First-principles data

Ru(0001) fully covered with fcc-site H, C atom (bonded to 3 H and Al) of intact adsorbed AlMeCl2, adsorbate coverage of 0.99 per nm² / RPBE ΔSCF on r²SCAN+rVV10 geometries (remark: not checked against measurements) / core-level C 1s binding-energy shift (relative to C bonded to 3 H and Al in gaseous AlMeCl2, after adding the adsorbate-free surface's work function) -2.84 eV
hydroxylated (-111) surface of monoclinic HfO2 with 2.3 terminal and 2.3 bridging OH groups per nm², C atom (in C5H5Co; bonded to H, 2 C and Co; one of 5 alike) of the adsorbed product of the step O-H* + CoCp2 → O-Co(C5H5)* + CpH, adsorbate coverage of 0.76 per nm² / HSE06 ΔSCF on r²SCAN+rVV10 geometries (remark: not checked against measurements; the product may have lower forms; less sure, as electrons probably drifted into a level that the hole pulls down; functionals disagree widely) / shift in C 1s core ionisation energy relative to carbon attached to 4 H in CH4 gas -1.47 eV
cubic diamond (carbon), hydrogen–vacancy complex (H_i–Vac_C), charge -3, atom: C with 1 H at 1.11 Å and 3 C at 1.51 Å, 1.1 Å from the defect / PBEsol ΔSCF on r²SCAN geometries (remark: such values missed their lab check; one k-point can split like atoms by about 0.3 eV; it made C-H's shift too negative) / ΔEB(C 1s) relative to the perfect crystal -4.09 eV
adsorbate-free β-Si3N4(10-10), C atom (bonded to 2 O and C, and to Si of the surface) of intact adsorbed acetic acid, adsorbate coverage of 0.76 per nm² / HSE06 ΔSCF on r²SCAN+rVV10 geometries (remark: not checked against measurements; at best metastable, as a reacted form is lower; a bond of the surface opens) / C 1s binding energy shift relative to C bonded to 2 O and C in gas-phase AcOH -2.82 eV